Simulation summary

Calculations on the reaction AlHF2* → AlF2* + H* on Al-terminated NiAl(100) with optB88-vdW//rev-vdW-DF2 (remark: this method puts whole depositions too far uphill) yield a reaction energy (each species adsorbed separately) of 0.04 eV.

Calculations on SiHCl3(ads) → SiHCl2(ads) + Cl(ads) on acac-precovered (2.6 nm⁻²) Co/Si-terminated CoSi(100) (1.56 nm² cell, acac: acetylacetonate) with optB88-vdW//rev-vdW-DF2 (remark: not checked against measurements) yield a reaction energy (each species adsorbed separately) of -0.82 eV.